At the a mean-field microkinetic model on optB88-vdW//rev-vdW-DF2 (worse than guessing on published processes) level, the PtF₆/Si₂Cl₆/H₂ thermal ALD process for PtSi on Si-terminated PtSi(011) (b < a < c) (doses: 10 Pa for 2 s then 100 Pa for 10 s then 100 Pa for 10 s, with 5 s purges) (remark: this model missed its lab check; saturation is unsure, as dense layers rebuild the surface; self-limited growth, off the film's composition; not yet steady; the outcome rests on a by-product's vapour pressure, which is very unsure) shows a net Pt loading per cycle at T = 100 °C of 0.22 atoms/nm² and a net Si loading per cycle at T = 100 °C of 0.00 atoms/nm².